LiMg₂Ga₂ (P4/mbm, #127) / r2SCAN / share of sunlight that a flat surface absorbs: 28 % / plasmonic quality −ε1/ε2 at 250 nm: 1.70 / reflectance at 250 nm: 70 % / transmittance of daylight through a film 10 nm thick: 15 %